{"compound": "Cu2 Hg1 S1 Se3 Sn1", "space_group": "Cm, monoclinic", "system": "As_Se (site 1 of 2), 1 in 12", "method": "LDA", "remark": "doubtful: it includes the strain energy of another functional's geometry", "substitution energy [eV]": 0.79}
{"compound": "Al4 C5 Zr2", "space_group": "C2/m, monoclinic", "system": "Li_Al (site 2 of 2), 1 in 12", "method": "r²SCAN", "substitution energy [eV]": 2.76}
{"compound": "Ag1 Au1 Zr6", "space_group": "Pm-3, cubic", "system": "Ni_Ag, 1 in 4", "method": "PET-OMat-S (machine-learned potential)", "substitution energy [eV]": -0.15}
{"compound": "Ni2 O1 Ti4", "space_group": "Fd-3m, cubic", "system": "Pt_Ni, 1 in 8", "method": "BEEF-vdW", "remark": "doubtful: it includes the strain energy of another functional's geometry", "substitution energy [eV]": -1.12}
{"compound": "Mg2Pt3Ga2", "space_group": "R-3m", "system": "Al substituting for Ga, 1 in 14", "method": "PBEsol", "substitution energy [eV]": -0.64}
{"compound": "Y2PdGa7", "space_group": "P-4m2", "system": "Al substituting for Ga (site 2 of 5), 1 in 28", "method": "PBEsol", "substitution energy [eV]": 0.01}
{"compound": "beta-Ti3Au", "space_group": "Pm-3n, cubic", "system": "Ir_Au, 1 in 8", "method": "OFR2", "remark": "doubtful: it includes the strain energy of another functional's geometry", "substitution energy [eV]": -0.87}
{"compound": "Ag1 Cl6 Na2 Pb1", "space_group": "R3, rhombohedral", "system": "Mg_Na (site 1 of 2), 1 in 8", "method": "LDA", "remark": "doubtful: it includes the strain energy of another functional's geometry", "substitution energy [eV]": -1.66}
{"compound": "Al8 Cu4 Zr1", "space_group": "C2/m, monoclinic", "system": "Ga_Al (12-fold site), 1 in 16", "method": "HSE06", "remark": "doubtful: it includes the strain energy of another functional's geometry", "substitution energy [eV]": 0.19}
{"compound": "Y8GaSe4S3", "space_group": "R-3m", "system": "Br substituting for Se (site 2 of 2), 1 in 8", "method": "r²SCAN", "substitution energy [eV]": 1.46}
{"compound": "D022 TaAl3", "system": "Hg_Al (site 1 of 2), 1 in 27", "method": "HSE06", "substitution energy [eV]": 1.48}
{"compound": "Mg2Zn5O7", "space_group": "C2/m", "system": "In substituting for Zn (site 1 of 3), 1 in 15", "method": "PBEsol", "remark": "doubtful", "substitution energy [eV]": 1.32}
{"compound": "La1 O4 Ta1", "space_group": "Cmc2_1, orthorhombic", "system": "Rh_Ta, 1 in 4", "method": "PET-OMat-S (machine-learned potential)", "substitution energy [eV]": 8.83}
{"compound": "V2MoSi", "space_group": "P42/mmc", "system": "Hf substituting for V, 1 in 16", "method": "HSE06", "remark": "doubtful: it includes the strain energy of another functional's geometry", "substitution energy [eV]": 1.38}
{"compound": "C1 V2", "space_group": "P-3m1, trigonal", "system": "F_C, 1 in 9", "method": "HSE06", "substitution energy [eV]": 0.71}
{"compound": "BaRh2GaAs", "space_group": "I4mm", "system": "Al substituting for Ga, 1 in 5", "method": "r²SCAN", "substitution energy [eV]": 0.02}